Simulation summary

Crystal & System & Theory & Remark & ¹⁷O NMR quadrupolar coupling parameter C_Q [MHz] & EFG asymmetry parameter η \\
\hline
InGaZnO$_{4}$ with an amorphous structure & O atom (bonded to 2 Ga and 1 Zn; 3.23 Å from the defect) at interstitial H (charge -1; as a hydroxyl; nearest metals Ga at 2.3 Å, Ga at 2.5 Å, Zn at 2.8 Å, In at 2.9 Å and In at 3.0 Å) & r2SCAN & such values missed their lab check; a learned potential made the glass; it may ionize in a larger cell; metals trap two of the electrons, and in HSE06 such forms are almost never as stable as charge +1; includes a lasting rearrangement of the glass & -3.59 & 0.78 \\